Simulation summary

compound & symmetry & system & functional & remark & result \\
\hline
NiEuSi2 (001) & Cmcm, orthorhombic & 4.0 Å film & PBEsol+U+SOC & not the ground state & electronic DOS in a window of about ±0.2 eV centered on the Fermi energy 0.738 states/eV per atom; maximum spin magnetic moment on a single atom 6.715 μB; largest orbital moment magnitude on any atom 0.040 μB \\
Ga2CoFe4 & R-3m, rhombohedral & - & PET-OMat-S (machine-learned potential) & - & E_form -0.13 eV atom⁻¹ \\